Simulation summary

the hafnium tantalum carbide HfTa3C2 (P-3m1, trigonal) was studied in Meep, on r2SCAN, where its extinction ratio of the wire-grid polariser at a wavelength of 365 nm equals 32.2 dB and its WGP transmission T (λ = 365 nm) equals 65 %.
Within r2SCAN+U, the bismuth manganese aluminum oxide BiMnAlO5 (Pbam, orthorhombic) is found to have a magnetization M of 0.0 Bohr magnetons per atom.
Within HSE06, the yttrium zirconium oxide Y4Zr3O12 (P-1, triclinic) is found to have an a-axis lattice thermal conductivity at room temperature (BTE, HSE06) of 6.11 W m⁻¹ K⁻¹, a κ_L along b at room temperature (BTE, HSE06) of 7.02 W m⁻¹ K⁻¹, a lattice part of the thermal conductivity parallel to c at room temperature (Boltzmann transport theory, HSE06 hybrid DFT) of 5.35 W m⁻¹ K⁻¹, a mean free path above which phonons carry half of the heat at room temperature (Boltzmann transport, HSE06) of 53.1 nm, a κ_L,avg (300 K, isotopically pure, BTE, HSE06) of 6.23 W m⁻¹ K⁻¹ and a 4ph share of the total scattering rate of heat-carrying phonons at room temperature (HSE06 phonon BTE) of 3.9 %.
the sodium gold arsenide Na5AuAs2 (P63/mmc, hexagonal) was studied in r2SCAN+rVV10, where its cell volume per atom equals 24 Å³/atom.
Within Boltzmann equation in PBEsol, BeZnSi2As4 (I-4, tetragonal) (temperature: 300, grain: 20) is found to have a directionally averaged lattice thermal conductivity κ_l at room temperature from the phonon BTE with PBEsol force constants of 35.01 W m⁻¹ K⁻¹, a PBEsol Boltzmann-transport lattice thermal conductivity κ_l along the lowest-κ direction at room temperature of 31.91 W m⁻¹ K⁻¹, a max/min anisotropy ratio of κ_lat at room temperature from Boltzmann transport calculations using the PBEsol functional of 1.15, an average phonon linewidth-to-frequency ratio at room temperature from the Boltzmann transport equation with PBEsol of 0.44 %, a relative contribution of phonon coherences to the lattice thermal conductivity at room temperature (BTE, PBEsol) of 0.16 % and an orientation-averaged lattice thermal conductivity κ_lat including grain-boundary scattering (d = 20 nm, T = 300 K, PBEsol-BTE) of 4.26 W m⁻¹ K⁻¹.
Within r2SCAN0, Ba2SiO4 (I4/mmm, tetragonal) is found to have a high-frequency dielectric constant of 3.62, a min. optical phonon freq. (Γ point) of -257 1/cm and a highest Γ-point phonon frequency including LO–TO splitting of 846 1/cm.
Within r²SCAN, the magnesium rhodium silicide Mg2RhSi (P63/mmc, hexagonal) is found to have a modulus of rigidity (G) of 67 GPa and a Young's modulus E of 164 GPa.
The (221) facet of Rb2HgAsBr6 (Fm-3m, cubic) was studied in r2SCAN+rVV10 (remark: perhaps lowered by a distortion), where its specific surface energy equals 0.2 J m-2.
The (112) facet of Bi3SbO7 (Cmcm, orthorhombic) was studied in r²SCAN, where its specific surface energy equals 0.6 J m-2.
the gallium molybdenum oxide Ga2MoO6 (P42/mnm, tetragonal) (temperature: 900, bands: hse06, carriers: holes, doping: 19) was studied in phonons at Γ and the response to a field (r2SCAN), where its static relative permittivity supplied to AMSET equals 48.7 and its ħω_po equals 64 meV.
Within r²SCAN, the platinum telluride Pt5Te4 (P21/c, monoclinic) is found to have a ρ_calc of 12.55 g cm⁻³, an energy above the convex hull of competing phases of 4 meV/atom, an energy of cohesion of 4.50 eV/atom and an electronic DOS g(E_F) of 0.33 per eV per atom.
Within r2SCANh, the bismuth indium oxide Bi3InO6 (Cmc21, orthorhombic) is found to have a magnetization M of 0.0 Bohr magnetons per atom.